Task: estimate the HSE06 hybrid DFT result for Zn₂NF (space group Pmc2₁, #26).
Answer: computed E_g 2.65 eV
When Zn2NF (phase not stated) is measured, the band gap is 2.8 eV.

Task: estimate the r2SCAN meta-GGA result for weberite-type La₃TaO₇.
Answer: average volume per atom 15.0 A^3/atom

Task: estimate the r2SCAN meta-GGA result for cotunnite HfO₂.
Answer: formation energy per atom -3.69 eV/atom
Measurements on HfO2 (monoclinic, P21/c) find a formation enthalpy of -1144.7 kJ/mol, or -3.9547 eV/atom (298 K).

Task: estimate the r²SCAN+rVV10 result for GaBr₃Cl₆ (space group R-3, #148).
Answer: net spin moment 0.00 μB/atom